PBEsol+DMFT run on Pd3Ni5 in P4/mmm finished: computed energy gap = 0.0 eV
GGA-PBEsol run on CsZnP in P-6m2, -0.8% uniaxial strain along [1-100] finished: computed energy gap = 0.7 eV
HSE06 run on Pd3Au2Ga2 in C2/m, -3% uniaxial strain along [001], other dimensions held finished: computed energy gap = 0.0 eV
r²SCAN+D4 run on Bi2Se3 (bismuth selenide) in P21/m finished: computed energy gap = 1.2 eV [measured: Bi2Se3 (tetradymite, R-3m): band gap = 0.27 eV (298 K)]
HSE12s run on Sr2Pd4ZnPb3 in P-4m2 finished: computed energy gap = 0.0 eV
LDA run on SrTaAsO6 in P312 finished: computed energy gap = 2.6 eV
HSE06 run on Ba2ZrTiN4 in P4mm finished: computed energy gap = 1.9 eV
r²SCAN+SOC run on Eu2STe in Pmc21 finished: computed energy gap = 0.0 eV
vdW-DF-cx run on Mg2TiSiN4 in Pmc21 finished: computed energy gap = 2.3 eV
HSE06 run on LaZn4Ga2 in Cmmm, under an applied pressure of 5 GPa finished: computed energy gap = 0.0 eV
HSE06+D3(BJ) run on C22H19NOSe in P1, under an applied pressure of 2 GPa (remark: doubtful: the cell isn't fully relaxed) finished: computed energy gap = 3.0 eV
GAM run on TiCo2Ni in I-4m2 (remark: doubtful) finished: computed energy gap = 0.0 eV
GW (G0W0@HSE06) run on SnGeO4 in Cmmm, under biaxial strain of -2.4% in the (100) plane finished: computed energy gap = 4.3 eV
r²SCAN run on Zn4MnSe4Te in I-4 finished: computed energy gap = 1.6 eV
HSE06 run on SnZn4Se5 in I4/mmm finished: computed energy gap = 0.0 eV
HSE06 run on HfTiO4 (hafnium titanate) in P-421m, (001) in-plane biaxial strain of +1%, no out-of-plane cell relaxation finished: computed energy gap = 3.8 eV [measured: HfTiO4 (orthorhombic, Pbcn): optical gap = 3.42 eV (film, as deposited, indirect allowed transition, XPS Hf:Ti 0.48:0.52, optical absorption)]
HSE06+D3(BJ) run on C10H24Cu2N4O8 in P-1 (remark: not the ground state) finished: computed energy gap = 3.4 eV
HSE06 run on Sn2Cu5S7 in C2, +2.4% biaxial strain in the (100) plane finished: computed energy gap = 0.0 eV [measured: Sn2Cu5S7 (C2): optical gap = 1.45 eV (film, 298 K, slight Cu2-xS impurity, Tauc plot)]
mBEEF run on Zr3HfSe2Te6 in P2/m finished: computed energy gap = 0.0 eV
HSE06 run on PuF3 (plutonium trifluoride) in P63/mmc finished: computed energy gap = 3.8 eV
r²SCAN run on Ba4IrSe6 in R-3c finished: computed energy gap = 0.0 eV
r²SCAN run on LuTaO4 (lutetium tantalate) in Cmc21, ε_[001] = +2%, uniaxial finished: computed energy gap = 4.0 eV
HSE06 run on Y2Sc2InN5 in Immm finished: computed energy gap = 1.6 eV
HSE06 run on TaMo3 in Immm finished: computed energy gap = 0.0 eV